DFT results

| Compound | Space group | System | Functional | Remark | Result |
|---|---|---|---|---|---|
| one Ti atom on a free-standing octahedral (1T) PtSe$_2$ monolayer missing one Se atom from the upper face and a nearest Se atom from the lower face | - | - | rev-vdW-DF2 on r2SCAN+rVV10 geometries | the same calculation in r2SCAN+rVV10 missed its lab check; a lower state that displaces an atom of the sheet isn't counted | E$_{bind}$ at the most favourable binding site, free-atom reference, positive when bound 6.57 eV |
| cubic Al | Fm$\bar{3}$m, No. 225 | interstitial-interstitial H–N complex, 108-site supercell | RPBE on rescaled r2SCAN geometries | not checked against measurements; takes r2SCAN's k-mesh correction, which is too large for this functional | E$_b$ of the most stable configuration found (E$_b$ > 0 for attraction) 0.118 eV |
| cubic AlNi | Pm$\bar{3}$m, No. 221 | pair of off-center substitutional O atoms on Ni sites, CsCl type structure, 108-site supercell, 2.36 Å apart, on lattice sites 2.86 Å apart, sharing 2 host neighbours, one O beside 4 Al, one O beside 4 Al and 1 Ni | PBEsol on rescaled r2SCAN geometries | not checked against measurements; may include binding to the vacancy beside O; the interaction reaches far, so further shells and periodic images may matter | E$_b$ (positive if bound) 0.700 eV |
| one Au atom on free-standing monolayer 1H-MoTe2 with O in place of one Te of the upper face | - | - | RPBE on r2SCAN+rVV10 geometries | the same calculation in r2SCAN+rVV10 missed its lab check; a site away from the opening is lower | E$_{bind}$ at the most favourable binding site, free-atom reference, positive when bound 0.64 eV; energy of the most strongly bound site measured from the adatom state on the pristine sheet 0.01 eV |
| single Pd atom on freestanding 1H-MoTe$_2$ monolayer with one Te vacancy in the top Te layer | - | - | HSE06+rVV10 on r2SCAN+rVV10 geometries | the same calculation in r2SCAN+rVV10 missed its lab check | E$_{bind}$ at the most favourable binding site, free-atom reference, positive when bound 4.35 eV; saddle-point energy for permeation relative to the free atom -0.97 eV; energy of the most strongly bound site measured from the adatom state on the pristine sheet -1.84 eV; relative energy of the pass-through transition state (zero: adatom on pristine sheet) 1.54 eV |
| single Sn atom on freestanding 1H-MoTe$_2$ monolayer with an Te divacancy formed by removing the top and bottom Te atoms of one column | - | - | RPBE on r2SCAN+rVV10 geometries | the same calculation in r2SCAN+rVV10 missed its lab check | E$_{bind}$ at the most favourable binding site, free-atom reference, positive when bound 2.27 eV; saddle-point energy for permeation relative to the free atom -1.66 eV; energy of the most strongly bound site measured from the adatom state on the pristine sheet -1.57 eV; relative energy of the pass-through transition state (zero: adatom on pristine sheet) -0.96 eV |
| cubic Ag | Fm$\bar{3}$m, No. 225 | substitutional In-Zn pair (both on Ag sites), 108-site supercell, 5.03 Å apart, on lattice sites 5.03 Å apart, sharing 2 host neighbours | PBEsol on rescaled r2SCAN geometries | the same calculation in r2SCAN missed its lab check on indium's pairs in Cu and Ag | E$_b$ (positive if bound) -0.003 eV |
| unsupported single-layer h-BN containing one N monovacancy (V_N) with a single C atom on it | - | the relaxed defect's two sides differ, and one is called the upper | rev-vdW-DF2 on r2SCAN+rVV10 geometries | barely checked against measurements | atomic binding energy at the strongest binding site (free-atom reference, exothermic positive) 10.91 eV |